Computed values

Compound & Symmetry & Theory & Result \\
\hline
MgNiRhGe (magnesium nickel rhodium germanide) & F4̄3m, cubic & r²SCAN & electrons per atom (filled shells, Ni 3d) 9.0; band centre from the Fermi level (filled shells, Ni 3d) -2.06 eV; electrons per atom (filled shells, Rh 4d) 8.7; band centre from the Fermi level (filled shells, Rh 4d) -3.03 eV; electrons per atom (filled shells, Ge 4s) 1.4; band centre from the Fermi level (filled shells, Ge 4s) -10.07 eV \\
TlCr2V3S8 & Cm & r²SCAN & electrons per atom (filled shells, Tl 6s) 1.8; band centre from the valence band top (filled shells, Tl 6s) -5.06 eV; electrons per atom (filled shells, Tl 6p) 0.9; electrons per atom (filled shells, Cr 3d) 4.7; band centre from the valence band top (filled shells, Cr 3d) -2.58 eV; electrons per atom (filled shells, V 3d) 3.7 \\
La-Ir-Sn compound La₂Ir₃Sn & R3̄m, rhombohedral & r²SCAN & electrons per atom (filled shells, La 5d) 2.2; band centre from the Fermi level (filled shells, La 5d) -2.85 eV; electrons per atom (filled shells, La 4f) 0.2; band centre from the Fermi level (filled shells, La 4f) -1.93 eV; electrons per atom (filled shells, Ir 5d) 8.0; band centre from the Fermi level (filled shells, Ir 5d) -2.52 eV \\
RhNbO₄ (rhodium niobium oxide) & Cmmm, orthorhombic & r²SCAN & electrons per atom (filled shells, Rh 4d) 7.2; band centre from the Fermi level (filled shells, Rh 4d) -2.81 eV; electrons per atom (filled shells, Nb 4d) 2.5; band centre from the Fermi level (filled shells, Nb 4d) -5.76 eV; electrons per atom (filled shells, O 2p) 4.8; band centre from the Fermi level (filled shells, O 2p) -4.83 eV \\
Sr-Ag-Al compound SrAg₅Al₂ & Immm, orthorhombic & r²SCAN & electrons per atom (filled shells, Ag 4d) 9.8; band centre from the Fermi level (filled shells, Ag 4d) -5.10 eV; electrons per atom (filled shells, Al 3p) 2.7; band centre from the Fermi level (filled shells, Al 3p) -2.55 eV \\
Zr-Mn-Ga compound Zr₂Mn₃Ga & P6₃/mmc, hexagonal & r²SCAN & electrons per atom (filled shells, Ga 4p) 2.9; band centre from the Fermi level (filled shells, Ga 4p) -2.68 eV \\
Cs₂RbVF₆ (cesium rubidium vanadium fluoride) & R3̄m, rhombohedral & r2SCAN+U & electrons per atom (filled shells, F 2p) 5.7; band centre from the valence band top (filled shells, F 2p) -4.49 eV \\
C₁₇H₁₇BrO₄ & P1̄, triclinic & r2SCAN+rVV10 & electrons per atom (filled shells, C 2p) 2.7; band centre from the valence band top (filled shells, C 2p) -4.77 eV; electrons per atom (filled shells, H 1s) 0.7; band centre from the valence band top (filled shells, H 1s) -5.21 eV; electrons per atom (filled shells, O 2p) 4.4; band centre from the valence band top (filled shells, O 2p) -3.81 eV \\
La₃MgAlS₇ (lanthanum magnesium aluminum sulfide) & P6₃, hexagonal & r²SCAN & electrons per atom (filled shells, La 5d) 1.7; electrons per atom (filled shells, La 4f) 0.2; band centre from the valence band top (filled shells, La 4f) -1.33 eV; electrons per atom (filled shells, Al 3p) 1.6; electrons per atom (filled shells, S 3p) 4.8; band centre from the valence band top (filled shells, S 3p) -1.81 eV \\
CsKFe₂Cl₈ (cesium potassium iron chloride) & C2/m, monoclinic & r2SCAN+U+rVV10 & electrons per atom (filled shells, Cl 3p) 5.6; band centre from the valence band top (filled shells, Cl 3p) -1.31 eV \\
Ca-La-Ni-Cu compound CaLaNiCu & Amm2, orthorhombic & r²SCAN & electrons per atom (filled shells, La 5d) 2.5; band centre from the Fermi level (filled shells, La 5d) -1.92 eV; electrons per atom (filled shells, La 4f) 0.2; band centre from the Fermi level (filled shells, La 4f) -1.48 eV; electrons per atom (filled shells, Ni 3d) 9.0; band centre from the Fermi level (filled shells, Ni 3d) -1.67 eV \\
Dy-Ag-Sn compound DyAgSn & P6₃mc, hexagonal & r²SCAN & electrons per atom (filled shells, Sn 5p) 3.3; band centre from the Fermi level (filled shells, Sn 5p) -2.64 eV \\
C₉H₁₆O₄ & P1̄, triclinic & r2SCAN+rVV10 & electrons per atom (filled shells, C 2p) 2.8; band centre from the valence band top (filled shells, C 2p) -4.31 eV; electrons per atom (filled shells, H 1s) 0.7; band centre from the valence band top (filled shells, H 1s) -4.72 eV; electrons per atom (filled shells, O 2p) 4.7; band centre from the valence band top (filled shells, O 2p) -3.62 eV \\
Fe-Co compound Fe₂Co & P2₁/m, monoclinic & r²SCAN & electrons per atom (filled shells, Fe 3d) 6.8; band centre from the Fermi level (filled shells, Fe 3d) -2.62 eV; electrons per atom (filled shells, Co 3d) 7.7; band centre from the Fermi level (filled shells, Co 3d) -3.04 eV \\
YCo₃C (yttrium cobalt carbide) & Pm3̄m, cubic & r²SCAN & electrons per atom (filled shells, Y 4d) 2.3; band centre from the Fermi level (filled shells, Y 4d) -2.55 eV; electrons per atom (filled shells, Co 3d) 7.7; band centre from the Fermi level (filled shells, Co 3d) -2.10 eV; electrons per atom (filled shells, C 2p) 3.6; band centre from the Fermi level (filled shells, C 2p) -4.80 eV \\
Sr₂Ir₅Ge₄ (strontium iridium germanide) & Fmmm, orthorhombic & r²SCAN & electrons per atom (filled shells, Ir 5d) 8.2; band centre from the Fermi level (filled shells, Ir 5d) -2.98 eV; electrons per atom (filled shells, Ge 4s) 1.4; band centre from the Fermi level (filled shells, Ge 4s) -9.73 eV; electrons per atom (filled shells, Ge 4p) 2.9; band centre from the Fermi level (filled shells, Ge 4p) -4.29 eV \\
IrCoMn₂Ti₂Ge₂ & P4̄m2, tetragonal & r²SCAN & electrons per atom (filled shells, Ir 5d) 8.0; band centre from the Fermi level (filled shells, Ir 5d) -4.16 eV; electrons per atom (filled shells, Ge 4s) 1.3; band centre from the Fermi level (filled shells, Ge 4s) -10.51 eV; electrons per atom (filled shells, Ge 4p) 3.1; band centre from the Fermi level (filled shells, Ge 4p) -4.87 eV \\
Y₂RuGe (yttrium ruthenium germanide) & Amm2, orthorhombic & r²SCAN & electrons per atom (filled shells, Y 4d) 2.0; band centre from the Fermi level (filled shells, Y 4d) -1.88 eV; electrons per atom (filled shells, Ru 4d) 7.5; band centre from the Fermi level (filled shells, Ru 4d) -1.88 eV; electrons per atom (filled shells, Ge 4s) 1.3; band centre from the Fermi level (filled shells, Ge 4s) -8.79 eV \\
C₁₃H₁₁CuN₃O₂S & P1̄, triclinic & r2SCAN+rVV10 & electrons per atom (filled shells, N 2p) 3.7; band centre from the valence band top (filled shells, N 2p) -4.59 eV; electrons per atom (filled shells, H 1s) 0.6; band centre from the valence band top (filled shells, H 1s) -6.36 eV; electrons per atom (filled shells, S 3p) 4.3; band centre from the valence band top (filled shells, S 3p) -1.86 eV \\
C₆H₁₀CuLi₂O₁₁ & P1̄, triclinic & r2SCAN+rVV10 & electrons per atom (filled shells, O 2p) 4.8; band centre from the valence band top (filled shells, O 2p) -3.84 eV \\
Dy-Ni-Sn compound Dy₂Ni₂Sn & P4/mbm, tetragonal & r²SCAN & electrons per atom (filled shells, Sn 5p) 3.0; band centre from the Fermi level (filled shells, Sn 5p) -2.80 eV \\
Ba₂Ag₃P₄ (barium silver phosphide) & Ibam, orthorhombic & r²SCAN & electrons per atom (filled shells, Ba 5p) 6.0; band centre from the Fermi level (filled shells, Ba 5p) -13.74 eV; electrons per atom (filled shells, Ag 4d) 9.8; band centre from the Fermi level (filled shells, Ag 4d) -5.13 eV; electrons per atom (filled shells, P 3p) 4.2; band centre from the Fermi level (filled shells, P 3p) -3.39 eV \\
V₂MgO₂F₆ & C2, monoclinic & r2SCAN+U & electrons per atom (filled shells, V 3d) 2.9; band centre from the valence band top (filled shells, V 3d) -3.45 eV; electrons per atom (filled shells, O 2p) 4.6; band centre from the valence band top (filled shells, O 2p) -3.61 eV; electrons per atom (filled shells, F 2p) 5.7; band centre from the valence band top (filled shells, F 2p) -4.40 eV \\
PaP₂O₆F₂ & P3̄m1, trigonal & r2SCAN+rVV10 & electrons per atom (filled shells, Pa 6d) 1.3; band centre from the valence band top (filled shells, Pa 6d) -7.22 eV; electrons per atom (filled shells, Pa 5f) 1.7; band centre from the valence band top (filled shells, Pa 5f) -2.27 eV; electrons per atom (filled shells, P 3p) 1.0; band centre from the valence band top (filled shells, P 3p) -8.62 eV \\